Calculated properties

## HF* → F* + H* on Rh(100)
rev-vdW-DF2 results
remark: not checked against measurements
reaction energy E_rxn, non-interacting separate adsorbates: -0.45 eV

## reaction MoH2(EtCp)2* + O* → MoH2(EtCp)* + cyclo[C(CH2CH3)(O)CHCHCHCH]* on Mo(110) precovered with 9.1 O per nm², slab area 1.75 × 10⁻¹⁴ cm² per cell
RPBE//rev-vdW-DF2 results
remark: an adsorbate's ring lies on the surface, and has nearly left its metal; the barrier may be too low, as DFT didn't follow the whole path; DFT didn't follow the whole path
barrier height from the separately adsorbed reactants: 1.99 eV

## bond-breaking attack by aqueous HF, with HCl present, on the Si–O bond of the low-k SiOCH model cluster Si(CH3)2(OH)–OSiH3, 3 additional explicit water molecules, 1 M preassociated etchant, alternative associative pathway, not the lowest path found
LC-ωPBE-D3(BJ)/SMD//B3LYP-D4 results
remark: this method missed its lab check
overall free-energy barrier ΔG‡ (25 °C, largest climb from the reactants or any earlier minimum): 66.5 kJ/mol

## wurtzite GaN co-doped with Zn (8.33% of cation sites) and Ti (8.33% of cation sites), (0001) film, -2% biaxial strain, Ga40Zn4Ti4N48 SQS cell, homogeneous polarization switching via the h-BN-like structure
DFT-r2SCAN results
remark: the same calculation in r2SCAN+rVV10 missed its lab check; real films switch at far lower fields
Ec (intrinsic, max. path slope, forward): 44.8 MV/cm
Ec,int from the path's maximum slope, backward direction: 43.8 MV/cm

## alpha-germanium telluride, N_Te
DFT-HSE06 results
remark: a further charge may be stable; this method missed its lab check
lowest charge state that is stable: -3 e

## rhodium silicide in Pnma, Ta_Si, chemical potentials bounded by the elemental phases or spontaneous vacancy formation, competing compounds not considered
RPBE on r2SCAN geometries results
remark: not checked against measurements
heat of solution of bulk tantalum at the Rh-rich limit: 0.45 eV
heat of solution of bulk tantalum at the Si-rich limit: 2.03 eV

## single interstitial Ni atom in a-Hf2Si2O5N2, charge q = 0, average of all cells
r2SCAN+rVV10 on r2SCAN geometries results
remark: not checked against measurements; a learned potential made the glass
migration barrier over 10 Å from the lowest-energy site: 2.04 eV

## polar o-phase (Pca21) Hf0.5Zr0.5O2 (101) film with 8 layers of metal ions and vacuum on both sides, polar axis along c, alternating Hf and Zr planes, 1 NH3 adsorbed per 37 Å² surface cell on each side
PBEsol on r2SCAN+rVV10 geometries results
remark: not checked against measurements; includes the effect of the field from its faces' net charge; it may have no barrier to the lower form; only metastable
surface excess energy per unit area relative to the parent crystal and gaseous NH3 at 0 K, averaged over both sides: 1.161 J m-2
formation energy relative to monoclinic P21/c bulk and gas-phase NH3 at 0 K: 388.6 meV per cation